Relaxed structures from a DFT study of F on C's site at the Si core of the basal 90° Shockley partial in SiC (P63mc)

They can include metastable forms and reference structures, such as a clean host or a free molecule. Learned potentials proposed many of the starting structures, and made any amorphous part.

The defect in the dipole's cell (C447FSi448, charge +1), relaxed in r2SCAN:
896
Lattice="19.5304 -20.1947 -1.4829 17.7455 20.1947 1.5496 0 0 12.3107" pbc="T T T"
C 7.01 -2.982 -0.086
Si 5.332 -2.256 -0.105
C 19.103 -17.97 -0.038
Si 20.904 -17.347 -0.039
C 20.987 -15.452 -0.015
C 15.7 -15.421 -0.025
Si 17.479 -14.799 -0.014
Si 22.781 -14.828 -0.006
C 17.507 -12.907 0.007
C 22.818 -12.922 0.021
Si 15.752 -12.268 0.004
Si 21.047 -12.286 0.018
Si 26.391 -12.315 0.046
C 10.433 -10.436 0.013
C 15.741 -10.393 0.026
C 21.054 -10.391 0.038
Si 13.972 -9.769 0.026
Si 19.277 -9.759 0.037
Si 24.621 -9.749 0.05
C 8.65 -7.96 0.002
C 13.943 -7.897 0.046
Si 10.42 -7.357 0.033
C 31.81 -5.312 0.03
Si 6.934 -4.855 -0.035
Si 28.178 -4.576 0.043
C 33.733 -2.809 -0.006
C 28.164 -2.597 0.012
Si 31.966 -2.148 -0.019
C 26.4 -10.397 0.053
C 19.251 -7.863 0.059
C 24.616 -7.831 0.067
C 29.972 -7.823 0.055
Si 15.699 -7.255 0.057
Si 21.023 -7.232 0.067
Si 26.399 -7.179 0.07
C 10.412 -5.511 0.059
C 15.644 -5.374 0.085
C 20.967 -5.34 0.091
C 26.382 -5.256 0.086
Si 12.138 -4.819 0.082
Si 17.392 -4.727 0.092
Si 22.736 -4.696 0.1
C 12.082 -2.935 0.132
C 17.275 -2.835 0.119
C 22.617 -2.802 0.132
Si 15.479 -2.219 0.127
Si 20.789 -2.19 0.125
Si 26.22 -2.082 0.141
C 20.571 -0.306 0.145
Si 18.764 0.321 0.134
Si 10.319 -2.408 0.156
C 15.252 -0.335 0.156
Si 13.424 0.278 0.2
Si 24.041 0.363 0.207
C 25.836 -0.226 0.312
C 9.895 -0.575 0.452
F 28.581 5.279 0.863
C 8.308 -0.561 1.099
C 29.616 -0.176 1.32
C 4.436 -2.878 1.445
Si 7.889 -2.393 1.44
Si 2.713 -2.216 1.448
C 2.931 -0.32 1.409
Si 4.759 0.291 1.362
Si 31.411 0.387 1.432
C 4.938 2.182 1.427
Si 6.778 2.766 1.437
Si 18.248 -17.335 1.503
C 23.659 -15.473 1.529
C 18.333 -15.442 1.522
Si 14.852 -14.771 1.518
Si 20.118 -14.812 1.528
C 14.866 -12.892 1.541
Si 7.768 -7.355 1.535
C 7.78 -5.5 1.518
C 30.994 -2.752 1.534
Si 34.669 -2.186 1.525
Si 29.203 -2.046 1.508
C 34.879 -0.291 1.489
Si 36.685 0.331 1.498
C 31.582 2.28 1.503
Si 33.364 2.881 1.51
C 6.821 4.675 1.493
Si 30.216 5.562 1.466
C 29.997 7.358 1.545
Si 28.186 7.905 1.547
Si 10.43 10.439 1.546
C 15.799 12.31 1.532
C 21.101 12.28 1.534
Si 17.584 12.931 1.528
Si 22.871 12.884 1.535
Si 12.241 12.977 1.531
C 17.644 14.824 1.505
C 22.909 14.759 1.51
Si 14.098 15.486 1.505
Si 19.434 15.45 1.5
C 19.554 17.348 1.467
Si 17.81 17.994 1.469
C 20.155 -12.914 1.552
C 25.49 -12.946 1.577
Si 18.391 -12.281 1.551
Si 23.716 -12.296 1.566
Si 13.113 -12.246 1.558
C 13.095 -10.395 1.563
C 18.392 -10.393 1.571
C 23.727 -10.39 1.583
Si 11.315 -9.812 1.557
Si 16.62 -9.761 1.571
Si 21.945 -9.755 1.582
Si 27.292 -9.747 1.596
C 11.302 -7.952 1.57
C 16.589 -7.874 1.593
C 21.928 -7.852 1.602
C 27.296 -7.818 1.605
Si 13.054 -7.297 1.588
Si 18.354 -7.242 1.601
Si 23.707 -7.211 1.609
Si 29.079 -7.171 1.593
C 13.018 -5.426 1.617
C 18.294 -5.355 1.626
C 23.664 -5.312 1.632
C 29.091 -5.233 1.582
Si 9.541 -4.919 1.599
Si 14.751 -4.751 1.628
Si 20.053 -4.715 1.634
Si 30.922 -4.657 1.567
Si 25.443 -4.649 1.637
C 10.508 2.084 1.649
Si 12.301 2.769 1.649
Si 17.695 2.836 1.645
C 12.236 4.672 1.606
C 17.612 4.725 1.615
C 22.923 4.755 1.613
Si 8.627 5.287 1.562
Si 14.018 5.331 1.606
Si 19.374 5.363 1.612
Si 24.661 5.426 1.614
C 8.637 7.219 1.556
C 13.991 7.24 1.581
C 19.338 7.256 1.585
C 24.643 7.291 1.568
Si 12.203 7.865 1.572
Si 17.556 7.879 1.581
Si 22.864 7.89 1.579
C 12.206 9.779 1.553
C 17.55 9.77 1.558
C 22.858 9.76 1.56
Si 15.775 10.407 1.553
Si 21.087 10.395 1.557
Si 26.399 10.373 1.561
C 9.556 -3.09 1.665
C 14.649 -2.86 1.663
C 19.932 -2.822 1.661
C 25.347 -2.749 1.678
Si 12.866 -2.26 1.682
Si 18.123 -2.202 1.66
Si 23.482 -2.163 1.676
C 17.916 -0.317 1.675
C 23.211 -0.284 1.729
Si 16.102 0.308 1.686
Si 21.41 0.334 1.689
C 15.934 2.201 1.653
C 21.24 2.226 1.653
C 26.37 2.354 1.675
Si 22.975 2.869 1.657
Si 28.059 3.046 1.7
C 12.575 -0.379 1.765
Si 10.703 0.185 1.892
Si 26.61 0.517 1.905
Si 7.492 0.205 2.746
Si 28.823 0.53 2.833
C 5.619 -0.362 2.873
C 19.103 -17.971 3.039
Si 20.904 -17.347 3.039
Si 6.934 -4.856 3.042
C 7.01 -2.983 2.991
Si 5.332 -2.256 2.972
C 32.236 -0.26 2.983
Si 2.074 0.319 2.956
Si 34.037 0.347 3.023
C 7.685 2.103 2.966
C 2.241 2.211 2.978
C 34.204 2.24 3.046
Si 4.057 2.824 2.974
Si 30.758 2.927 3.045
C 30.781 4.815 3.035
Si 5.932 5.331 3.033
C 14.975 14.842 3.046
C 20.289 14.805 3.043
Si 22.069 15.42 3.039
Si 16.778 15.464 3.04
C 16.894 17.363 3.013
C 20.987 -15.453 3.063
C 15.684 -15.427 3.051
Si 17.469 -14.801 3.06
Si 22.781 -14.828 3.071
C 17.504 -12.908 3.085
C 22.818 -12.922 3.098
Si 15.747 -12.272 3.088
Si 21.047 -12.287 3.095
Si 26.391 -12.315 3.124
C 10.427 -10.444 3.08
C 15.74 -10.395 3.104
C 21.055 -10.392 3.116
C 26.4 -10.397 3.131
Si 13.97 -9.771 3.107
Si 19.277 -9.759 3.115
Si 24.621 -9.749 3.127
C 8.649 -7.963 3.078
C 13.943 -7.898 3.125
C 19.251 -7.864 3.136
C 24.616 -7.831 3.145
C 29.972 -7.824 3.133
Si 10.419 -7.36 3.108
Si 15.699 -7.255 3.135
Si 21.024 -7.232 3.144
Si 26.399 -7.179 3.148
C 10.411 -5.512 3.135
C 31.811 -5.315 3.107
Si 28.178 -4.577 3.12
C 33.734 -2.81 3.071
C 28.166 -2.599 3.089
Si 31.966 -2.151 3.059
C 29.005 2.373 3.103
Si 9.544 2.692 3.139
C 9.528 4.626 3.119
Si 11.319 5.296 3.135
Si 27.261 5.296 3.137
Si 16.706 5.353 3.148
C 11.31 7.22 3.112
C 27.316 7.217 3.051
C 16.67 7.251 3.123
C 21.995 7.262 3.122
Si 9.531 7.865 3.096
Si 14.883 7.873 3.117
Si 20.216 7.881 3.12
Si 25.533 7.874 3.1
C 25.524 9.743 3.098
C 9.537 9.789 3.085
C 14.881 9.773 3.095
C 20.208 9.764 3.098
Si 13.104 10.417 3.089
Si 18.437 10.402 3.093
Si 23.743 10.372 3.096
C 23.744 12.247 3.077
C 13.126 12.33 3.072
C 18.458 12.298 3.07
Si 14.919 12.945 3.067
Si 20.234 12.916 3.068
C 15.644 -5.374 3.162
C 20.967 -5.34 3.169
C 26.382 -5.256 3.165
Si 12.137 -4.819 3.16
Si 17.392 -4.727 3.17
Si 22.736 -4.696 3.178
C 12.082 -2.936 3.21
C 17.275 -2.835 3.196
C 22.618 -2.802 3.211
Si 10.319 -2.408 3.233
Si 15.479 -2.219 3.205
Si 20.789 -2.19 3.204
Si 26.218 -2.086 3.223
C 15.252 -0.335 3.233
C 20.571 -0.306 3.224
Si 18.764 0.321 3.212
C 13.243 2.17 3.201
C 18.599 2.213 3.188
C 23.829 2.238 3.212
Si 15.015 2.818 3.187
Si 20.348 2.847 3.188
Si 25.516 2.938 3.21
C 14.933 4.709 3.152
C 20.272 4.734 3.155
C 25.485 4.795 3.168
Si 22.025 5.377 3.152
Si 13.424 0.278 3.277
Si 24.028 0.353 3.288
C 25.825 -0.233 3.397
C 9.895 -0.575 3.53
C 8.308 -0.561 4.177
C 29.624 -0.204 4.401
Si 4.759 0.291 4.44
C 4.436 -2.879 4.522
Si 7.889 -2.393 4.517
Si 2.713 -2.216 4.526
C 2.931 -0.32 4.486
Si 31.411 0.382 4.51
C 4.938 2.182 4.505
Si 6.778 2.766 4.514
C 19.554 17.347 4.545
Si 17.81 17.994 4.546
C 18.006 19.89 4.519
Si 18.247 -17.335 4.58
C 23.66 -15.473 4.606
C 18.329 -15.442 4.595
Si 14.836 -14.777 4.596
Si 20.116 -14.813 4.603
C 14.86 -12.895 4.617
C 20.155 -12.914 4.629
Si 13.097 -12.271 4.617
Si 18.39 -12.282 4.628
Si 23.716 -12.296 4.643
C 13.09 -10.408 4.634
C 18.392 -10.394 4.648
Si 11.313 -9.815 4.626
Si 16.619 -9.762 4.648
C 11.301 -7.953 4.644
Si 7.766 -7.354 4.61
C 7.779 -5.5 4.595
Si 30.924 -4.662 4.645
C 30.999 -2.761 4.612
Si 34.669 -2.187 4.603
Si 29.209 -2.059 4.59
C 34.879 -0.291 4.567
Si 36.684 0.331 4.576
C 31.582 2.279 4.577
Si 33.36 2.877 4.587
C 6.821 4.675 4.571
Si 8.627 5.287 4.639
Si 29.936 5.45 4.61
C 8.637 7.219 4.634
C 24.645 7.288 4.649
C 29.96 7.313 4.621
Si 12.203 7.865 4.649
Si 28.18 7.885 4.61
C 12.206 9.779 4.63
C 17.55 9.77 4.636
C 22.859 9.76 4.638
Si 10.43 10.439 4.623
Si 15.775 10.407 4.63
Si 21.088 10.394 4.633
Si 26.399 10.368 4.635
C 15.799 12.31 4.609
C 21.101 12.28 4.61
Si 17.584 12.931 4.605
Si 22.872 12.882 4.61
Si 12.241 12.975 4.608
C 17.644 14.824 4.583
C 22.909 14.758 4.586
Si 14.098 15.485 4.582
Si 19.434 15.45 4.577
C 25.49 -12.946 4.654
C 23.727 -10.39 4.661
Si 21.946 -9.755 4.659
Si 27.292 -9.748 4.674
C 16.59 -7.874 4.67
C 21.928 -7.852 4.68
C 27.296 -7.819 4.682
Si 13.053 -7.297 4.664
Si 18.354 -7.242 4.678
Si 23.707 -7.212 4.687
Si 29.079 -7.171 4.671
C 13.017 -5.425 4.694
C 18.294 -5.355 4.704
C 23.664 -5.313 4.711
C 29.092 -5.235 4.66
Si 9.541 -4.919 4.676
Si 14.751 -4.751 4.706
Si 20.053 -4.715 4.712
Si 25.443 -4.65 4.717
C 9.556 -3.09 4.742
C 14.649 -2.86 4.741
C 19.932 -2.822 4.739
Si 18.123 -2.202 4.737
C 10.508 2.084 4.726
C 15.934 2.201 4.731
C 21.232 2.224 4.736
C 26.419 2.378 4.735
Si 12.301 2.769 4.727
Si 17.694 2.836 4.723
Si 22.963 2.869 4.742
Si 28.163 2.992 4.659
C 12.236 4.672 4.684
C 17.611 4.725 4.693
C 22.9 4.753 4.704
C 28.182 4.836 4.665
Si 14.018 5.331 4.684
Si 19.373 5.363 4.69
Si 24.636 5.421 4.696
C 13.991 7.239 4.659
C 19.338 7.256 4.663
Si 17.556 7.879 4.658
Si 22.868 7.89 4.655
C 25.347 -2.752 4.759
Si 12.865 -2.26 4.759
Si 23.481 -2.165 4.758
C 12.575 -0.378 4.843
C 17.916 -0.317 4.753
C 23.209 -0.288 4.814
Si 16.102 0.308 4.763
Si 21.408 0.333 4.77
Si 10.703 0.185 4.969
Si 26.617 0.531 4.974
Si 7.492 0.205 5.824
Si 28.832 0.529 5.905
Si 5.332 -2.256 6.049
C 5.619 -0.362 5.95
Si 2.074 0.319 6.034
C 7.685 2.103 6.044
C 19.102 -17.971 6.117
Si 20.903 -17.347 6.116
C 20.988 -15.453 6.137
C 15.695 -15.425 6.126
Si 17.471 -14.801 6.137
Si 22.781 -14.828 6.147
Si 6.934 -4.854 6.119
C 7.011 -2.982 6.069
C 33.734 -2.811 6.149
Si 31.967 -2.152 6.137
C 32.236 -0.261 6.062
Si 34.036 0.347 6.101
C 2.241 2.211 6.056
C 34.204 2.239 6.123
Si 4.057 2.824 6.051
Si 30.766 2.937 6.129
C 30.814 4.812 6.131
Si 5.933 5.331 6.111
C 13.126 12.33 6.15
C 18.457 12.298 6.148
Si 14.919 12.944 6.145
Si 20.234 12.917 6.145
C 14.975 14.842 6.124
C 20.289 14.805 6.121
Si 22.07 15.419 6.116
Si 16.778 15.464 6.118
C 16.894 17.363 6.091
C 17.504 -12.908 6.161
C 22.818 -12.923 6.176
Si 15.744 -12.273 6.159
Si 21.048 -12.287 6.172
Si 26.391 -12.315 6.201
C 10.43 -10.416 6.165
C 15.739 -10.395 6.18
C 21.055 -10.391 6.193
C 26.4 -10.397 6.209
Si 13.967 -9.775 6.177
Si 19.277 -9.759 6.192
Si 24.621 -9.749 6.205
C 8.648 -7.955 6.156
C 13.942 -7.899 6.2
C 19.251 -7.863 6.214
C 24.616 -7.832 6.223
C 29.972 -7.824 6.211
Si 10.42 -7.357 6.184
Si 15.698 -7.256 6.211
Si 21.024 -7.232 6.222
Si 26.399 -7.18 6.226
C 10.412 -5.51 6.212
C 15.643 -5.374 6.239
C 20.967 -5.341 6.247
C 26.383 -5.258 6.243
C 31.812 -5.317 6.186
Si 12.138 -4.818 6.237
Si 17.391 -4.727 6.247
Si 28.178 -4.578 6.199
C 28.168 -2.603 6.169
C 29.011 2.373 6.158
Si 9.544 2.692 6.217
C 9.528 4.626 6.197
C 14.933 4.709 6.23
C 20.265 4.735 6.238
C 25.536 4.823 6.224
Si 11.319 5.296 6.212
Si 16.706 5.353 6.227
Si 22.014 5.379 6.233
Si 27.289 5.459 6.172
C 11.31 7.22 6.19
C 16.67 7.251 6.201
C 21.994 7.264 6.199
C 27.294 7.316 6.158
Si 9.531 7.865 6.174
Si 14.883 7.873 6.194
Si 20.216 7.882 6.198
Si 25.518 7.908 6.182
C 9.537 9.789 6.163
C 14.882 9.772 6.173
C 20.207 9.765 6.176
C 25.512 9.766 6.177
Si 13.104 10.417 6.166
Si 18.436 10.403 6.17
Si 23.737 10.383 6.173
C 23.74 12.254 6.155
Si 22.736 -4.697 6.257
C 12.082 -2.934 6.287
C 17.275 -2.836 6.274
C 22.617 -2.804 6.291
Si 10.319 -2.408 6.31
Si 15.479 -2.219 6.282
Si 20.789 -2.19 6.282
Si 26.222 -2.081 6.3
C 15.252 -0.334 6.311
C 20.57 -0.307 6.304
Si 18.763 0.321 6.291
C 13.242 2.17 6.279
C 18.596 2.213 6.268
C 23.857 2.254 6.281
Si 15.015 2.818 6.265
Si 20.344 2.848 6.268
Si 25.557 2.961 6.27
Si 13.424 0.278 6.355
Si 24.04 0.362 6.363
C 25.837 -0.224 6.473
C 9.895 -0.575 6.607
C 8.308 -0.561 7.255
C 29.621 -0.2 7.481
Si 4.759 0.291 7.518
C 4.436 -2.878 7.601
Si 7.889 -2.393 7.595
Si 2.713 -2.215 7.604
C 2.931 -0.32 7.564
C 34.877 -0.291 7.645
Si 31.41 0.383 7.589
C 4.938 2.182 7.582
Si 6.778 2.766 7.592
C 6.821 4.675 7.648
C 19.554 17.348 7.623
Si 17.81 17.994 7.624
C 18.006 19.89 7.597
Si 18.247 -17.335 7.658
C 23.659 -15.473 7.683
C 18.34 -15.442 7.669
Si 14.849 -14.773 7.664
Si 20.121 -14.813 7.679
C 14.863 -12.891 7.694
C 20.157 -12.914 7.705
C 25.49 -12.946 7.732
Si 13.101 -12.264 7.686
Si 18.393 -12.28 7.702
Si 23.716 -12.296 7.721
C 13.091 -10.402 7.711
C 18.392 -10.393 7.725
C 23.727 -10.39 7.739
Si 11.318 -9.797 7.703
Si 16.62 -9.76 7.722
Si 21.945 -9.755 7.737
C 11.303 -7.941 7.723
C 16.589 -7.873 7.746
Si 7.765 -7.349 7.688
Si 13.055 -7.292 7.74
Si 29.079 -7.171 7.749
C 7.779 -5.496 7.673
C 29.092 -5.234 7.739
Si 30.924 -4.661 7.723
C 30.998 -2.759 7.69
Si 34.668 -2.187 7.681
Si 29.208 -2.056 7.669
Si 36.683 0.331 7.654
C 31.586 2.275 7.659
Si 33.362 2.88 7.665
Si 28.162 3.013 7.701
C 28.183 4.862 7.678
Si 8.627 5.287 7.717
Si 29.951 5.451 7.674
C 8.637 7.219 7.711
C 13.991 7.24 7.736
C 19.337 7.256 7.741
C 24.64 7.298 7.727
C 29.956 7.32 7.7
Si 12.203 7.865 7.727
Si 17.555 7.879 7.736
Si 22.864 7.894 7.733
Si 28.182 7.926 7.693
C 12.206 9.779 7.708
C 17.55 9.77 7.713
C 22.856 9.764 7.716
Si 10.429 10.439 7.701
Si 15.775 10.407 7.708
Si 21.086 10.396 7.71
Si 26.396 10.38 7.712
C 15.799 12.31 7.687
C 21.099 12.281 7.688
Si 17.583 12.931 7.683
Si 22.87 12.886 7.687
Si 12.241 12.974 7.687
C 17.644 14.824 7.661
C 22.908 14.761 7.664
Si 14.098 15.484 7.66
Si 19.434 15.45 7.654
Si 27.292 -9.748 7.752
C 21.929 -7.851 7.758
C 27.296 -7.819 7.76
Si 18.354 -7.241 7.756
Si 23.708 -7.211 7.765
C 13.018 -5.422 7.771
C 18.294 -5.355 7.782
C 23.665 -5.312 7.788
Si 9.542 -4.918 7.753
Si 14.752 -4.75 7.783
Si 20.053 -4.715 7.79
Si 25.444 -4.648 7.794
C 9.556 -3.089 7.82
C 14.65 -2.859 7.818
C 19.931 -2.823 7.817
C 25.349 -2.747 7.836
Si 12.866 -2.26 7.837
Si 18.122 -2.202 7.815
Si 23.483 -2.162 7.834
C 17.915 -0.318 7.831
Si 16.101 0.308 7.841
Si 21.412 0.335 7.846
C 10.508 2.084 7.804
C 15.933 2.201 7.81
C 21.242 2.226 7.81
C 26.426 2.388 7.809
Si 12.301 2.769 7.804
Si 17.694 2.836 7.802
Si 22.976 2.872 7.811
C 12.236 4.672 7.761
C 17.61 4.725 7.773
C 22.913 4.757 7.774
Si 14.018 5.331 7.762
Si 19.372 5.364 7.77
Si 24.649 5.429 7.753
C 12.575 -0.378 7.92
C 23.215 -0.282 7.889
Si 10.703 0.185 8.047
Si 26.621 0.542 8.052
Si 7.492 0.205 8.902
C 5.619 -0.362 9.028
Si 28.83 0.551 8.979
C 7.011 -2.982 9.147
Si 5.332 -2.256 9.127
C 32.23 -0.259 9.144
Si 2.074 0.319 9.112
C 7.685 2.103 9.122
C 2.241 2.211 9.134
Si 4.057 2.825 9.129
C 19.103 -17.97 9.195
Si 20.904 -17.347 9.194
C 20.987 -15.452 9.217
C 15.72 -15.425 9.189
Si 17.488 -14.8 9.207
Si 22.781 -14.828 9.226
C 17.51 -12.906 9.236
Si 15.754 -12.266 9.23
Si 21.047 -12.286 9.25
C 10.432 -10.402 9.24
C 8.648 -7.95 9.233
Si 6.934 -4.854 9.198
C 33.733 -2.809 9.228
C 28.169 -2.595 9.248
Si 31.965 -2.149 9.216
Si 34.034 0.347 9.18
C 34.202 2.238 9.203
C 29.006 2.401 9.225
Si 30.766 2.943 9.204
C 30.825 4.819 9.204
Si 5.932 5.331 9.188
Si 27.294 5.473 9.185
C 27.294 7.332 9.229
C 9.537 9.789 9.241
Si 13.104 10.417 9.245
Si 18.436 10.403 9.248
C 13.126 12.33 9.228
C 18.457 12.299 9.226
C 23.739 12.258 9.232
Si 14.919 12.945 9.223
Si 20.233 12.918 9.223
C 14.975 14.842 9.202
C 20.289 14.806 9.199
Si 22.069 15.421 9.194
Si 16.778 15.464 9.196
C 16.894 17.363 9.169
C 22.818 -12.922 9.254
Si 26.391 -12.315 9.279
C 15.742 -10.391 9.256
C 21.054 -10.391 9.271
C 26.4 -10.397 9.286
Si 13.972 -9.767 9.25
Si 19.277 -9.759 9.269
Si 24.621 -9.749 9.283
C 13.943 -7.894 9.276
C 19.251 -7.863 9.291
C 24.616 -7.831 9.3
C 29.973 -7.823 9.289
Si 10.42 -7.355 9.264
Si 15.699 -7.254 9.289
Si 21.024 -7.231 9.3
Si 26.4 -7.178 9.303
C 10.412 -5.509 9.291
C 15.644 -5.373 9.317
C 20.967 -5.34 9.324
C 26.383 -5.256 9.32
C 31.811 -5.314 9.265
Si 12.138 -4.817 9.315
Si 17.392 -4.726 9.325
Si 22.736 -4.695 9.334
Si 28.179 -4.575 9.278
C 18.6 2.214 9.345
Si 9.544 2.692 9.295
Si 15.015 2.818 9.343
Si 20.35 2.849 9.343
Si 25.561 2.967 9.339
C 9.527 4.626 9.274
C 14.932 4.71 9.308
C 20.274 4.735 9.315
C 25.543 4.833 9.291
Si 11.319 5.296 9.29
Si 16.705 5.353 9.305
Si 22.026 5.381 9.307
C 11.31 7.22 9.268
C 16.67 7.252 9.279
C 21.993 7.265 9.277
Si 9.531 7.865 9.251
Si 14.882 7.873 9.272
Si 20.215 7.883 9.275
Si 25.515 7.917 9.255
C 14.881 9.773 9.25
C 20.206 9.766 9.254
C 25.51 9.773 9.255
Si 23.734 10.387 9.25
C 12.082 -2.934 9.365
C 17.275 -2.835 9.352
C 22.617 -2.801 9.367
Si 10.319 -2.408 9.388
Si 15.479 -2.218 9.36
Si 20.789 -2.19 9.359
Si 26.224 -2.077 9.377
C 15.251 -0.334 9.389
C 20.571 -0.306 9.38
Si 13.424 0.278 9.433
Si 18.764 0.321 9.368
Si 24.044 0.366 9.441
C 13.242 2.17 9.357
C 23.862 2.258 9.357
C 25.844 -0.218 9.552
C 9.895 -0.575 9.685
C 8.308 -0.56 10.333
C 2.931 -0.32 10.642
C 29.603 -0.164 10.573
Si 4.759 0.291 10.595
Si 18.248 -17.333 10.736
Si 14.903 -14.768 10.721
C 4.436 -2.878 10.679
Si 7.889 -2.393 10.673
Si 2.713 -2.216 10.682
C 34.878 -0.291 10.723
Si 36.684 0.332 10.731
Si 31.404 0.391 10.67
C 4.938 2.182 10.66
C 31.572 2.284 10.745
Si 6.778 2.766 10.67
Si 33.361 2.881 10.743
C 6.821 4.675 10.726
C 28.185 4.882 10.692
Si 29.973 5.468 10.729
C 17.644 14.824 10.739
C 22.908 14.762 10.742
Si 14.098 15.486 10.738
Si 19.434 15.45 10.733
C 19.554 17.348 10.701
Si 17.81 17.994 10.702
C 18.006 19.891 10.675
C 23.659 -15.473 10.762
C 18.335 -15.44 10.752
Si 20.119 -14.812 10.76
C 14.877 -12.886 10.765
C 20.156 -12.913 10.784
C 25.49 -12.946 10.81
Si 18.393 -12.28 10.782
Si 23.716 -12.296 10.799
Si 13.122 -12.239 10.751
C 13.097 -10.39 10.787
C 18.392 -10.393 10.803
C 23.727 -10.39 10.816
Si 11.317 -9.804 10.788
Si 16.62 -9.76 10.802
Si 21.945 -9.755 10.815
Si 27.292 -9.747 10.829
C 11.302 -7.947 10.805
C 16.589 -7.873 10.825
C 21.928 -7.851 10.835
C 27.296 -7.818 10.838
Si 7.766 -7.352 10.768
Si 13.055 -7.295 10.82
Si 18.354 -7.241 10.834
Si 23.707 -7.211 10.842
Si 29.079 -7.17 10.827
C 7.78 -5.498 10.752
C 13.018 -5.424 10.85
C 29.091 -5.233 10.816
Si 9.541 -4.918 10.832
Si 30.921 -4.655 10.8
C 30.992 -2.749 10.768
Si 34.669 -2.186 10.759
Si 29.201 -2.038 10.753
Si 28.154 3.033 10.777
C 12.235 4.672 10.839
C 17.612 4.725 10.849
Si 8.627 5.287 10.794
Si 14.018 5.332 10.839
Si 19.374 5.364 10.846
Si 24.656 5.434 10.822
C 8.637 7.219 10.789
C 13.991 7.24 10.814
C 19.337 7.257 10.819
C 24.641 7.3 10.805
C 29.959 7.332 10.779
Si 12.203 7.865 10.805
Si 17.555 7.879 10.814
Si 22.86 7.895 10.81
Si 28.189 7.951 10.754
C 12.206 9.779 10.786
C 17.55 9.77 10.791
C 22.856 9.765 10.793
Si 10.43 10.439 10.779
Si 15.775 10.408 10.786
Si 21.085 10.396 10.788
Si 26.394 10.387 10.789
C 15.799 12.31 10.765
C 21.099 12.282 10.766
Si 17.584 12.931 10.761
Si 22.869 12.888 10.765
Si 12.241 12.976 10.765
C 18.294 -5.355 10.859
C 23.664 -5.312 10.865
Si 14.752 -4.751 10.861
Si 20.053 -4.715 10.868
Si 25.444 -4.648 10.87
C 9.556 -3.089 10.898
C 14.649 -2.86 10.896
C 19.931 -2.822 10.894
C 25.348 -2.748 10.91
Si 12.866 -2.26 10.915
Si 18.122 -2.202 10.893
Si 23.483 -2.161 10.91
C 17.916 -0.317 10.908
Si 16.102 0.308 10.919
Si 21.412 0.335 10.923
C 10.508 2.084 10.882
C 15.934 2.201 10.887
C 21.245 2.228 10.887
C 26.424 2.395 10.884
Si 12.301 2.769 10.882
Si 17.695 2.836 10.878
Si 22.981 2.87 10.888
C 22.926 4.756 10.857
C 12.575 -0.378 10.998
C 23.215 -0.28 10.964
Si 10.703 0.185 11.125
Si 26.62 0.549 11.136
Si 7.492 0.206 11.979
C 5.619 -0.362 12.106
Si 28.817 0.602 12.086
Si 27.23 5.57 12.077
C 32.234 -0.258 12.217
Si 2.074 0.319 12.189
C 7.685 2.103 12.2
C 2.241 2.211 12.211
Si 4.057 2.825 12.207
C 16.894 17.363 12.247
Si 34.036 0.348 12.256
C 34.203 2.241 12.28
Si 30.76 2.958 12.295
C 30.891 4.831 12.252
Si 5.932 5.331 12.266
C 11.31 7.22 12.345
C 27.281 7.361 12.291
Si 9.531 7.865 12.329
Si 14.883 7.873 12.35
Si 25.497 7.935 12.337
C 9.537 9.789 12.318
C 14.881 9.773 12.328
C 20.207 9.765 12.332
C 25.507 9.781 12.332
Si 13.104 10.417 12.322
Si 18.436 10.403 12.326
Si 23.731 10.39 12.329
C 13.126 12.33 12.306
C 18.458 12.298 12.304
C 23.738 12.259 12.31
Si 14.919 12.945 12.3
Si 20.233 12.917 12.301
C 14.975 14.842 12.28
C 20.289 14.805 12.277
Si 22.07 15.42 12.273
Si 16.778 15.465 12.274
C 13.242 2.17 12.434
C 18.6 2.214 12.421
C 23.863 2.261 12.435
C 28.964 2.502 12.361
Si 9.543 2.692 12.372
Si 15.015 2.818 12.42
Si 20.349 2.849 12.42
Si 25.568 2.95 12.424
C 9.527 4.626 12.352
C 14.933 4.71 12.385
C 20.274 4.735 12.389
C 25.592 4.825 12.394
Si 11.319 5.296 12.368
Si 16.706 5.353 12.382
Si 22.025 5.38 12.386
C 16.67 7.251 12.356
C 21.994 7.264 12.355
Si 20.215 7.882 12.354
C 18.006 19.891 13.752
